First-principles data

Calculations on MgGa₂SnO₆ (R3) with SevenNet-0 (machine-learned potential) yield a lowest zone-centre optic mode frequency (negative when imaginary) of 141.8 cm^-1.

With optPBE-vdW, we obtain for Nb₂Ni (P4/nmm) a DOS within ~0.2 eV of EF of 1.003 states/eV per atom.

Calculations on In₂GeS₅ (P1) with r2SCAN yield an orientationally averaged effective hole mass (harmonic average) of 0.867 m_0.

With HSE06, we obtain for Sr₂InBi₅ (Cmmm) (+6.75% shear strain between [100] and [010]) a shear stress of 2.005 GPa.

With PBEsol, we obtain for Ga₅SiTe₄ (I4/m) a DOS within ~0.2 eV of EF of 0.269 states/eV per atom.

With PBEsol, we obtain for Li2PdSe2 (Cmc21) (remark: doubtful) a relative permittivity εr (electronic contribution, averaged over directions) of 12.61 and a zero-frequency electronic refractive index (directional average) of 3.551.

Calculations on B4P3As (Amm2) (on the lattice of B4P3Sb) with HSE06 yield a theoretical energy gap of 1.9 eV.

Calculations on Ni4Ag3In3 (P2/m) with rVV10 yield a DOS within ~0.2 eV of EF of 0.562 states/eV per atom.

With rSCAN, we obtain for K₃BBi₂ (C2/c) a conduction-band effective mass of 0.50 m_0.

Calculations on ZnPtF₆ (P3̄1c) with SevenNet-0 (machine-learned potential) yield a VRH shear modulus G of 20.91 GPa, a Young's modulus E in the Hill approximation of 53.53 GPa, a C11 of 57.29 GPa, a C12 of 23.93 GPa, a C13 of 33.01 GPa and a C33 of 78.76 GPa.

With r2SCAN, we obtain for Na₄Ga₄As₃P (P1) a conduction-band effective mass of 0.15 m_0.

With DD-r2SCANH, we obtain for Ge₂H₆O₂S (Cmcm) (-2.25% uniaxial strain along [010], other dimensions held) a theoretical energy gap of 5.8 eV.

With r2SCAN, we obtain for SrMnSb₂ (P4/nmm) a volume of 28 Å³/atom.

With r2SCAN, we obtain for TaV3Au8 (Immm) a calculated density of 15.55 g cm⁻³, a mean NN distance of 2.677 Å, a lattice parameter a of 4.605 Å, a unit-cell edge length b of 8.060 Å, a length of lattice vector c of 10.99 Å and a mean distance between the vanadium site and the 14 closest atoms of 2.973 Å.

With rVV10, we obtain for C20H14MnO10 (P-1) a heat of formation of -0.6 eV/atom.

With HSE06, we obtain for In2Ga2B4AsP7 (P1) (P1 order with 32% unlike pairs) (remark: doubtful: a label or description may not fit the structure that was computed) a heat of formation of -0.2 eV/atom.